First-principles data

With PBEsol on HSE06 geometries, we obtain for a vacancy of O next to interstitial H in hexagonal La2O3 [P-3m1] (charge -2, spin 3/2, on the O site with 4 La at a mean 2.39 Å, about C3v symmetry, nucleus: La with 6 O at 2.41 to 2.78 Å, with the most spin) (remark: hardly checked against measurements for such a metal; the ground state is unsure; the orbital term is left out, and may be large; the isotropic part lacks core polarization) a ¹³⁹La Fermi contact hyperfine coupling of 178 MHz and a ¹³⁹La dipolar hyperfine term A_dip (A∥ = A_iso + 2A_dip) of 4.77 MHz.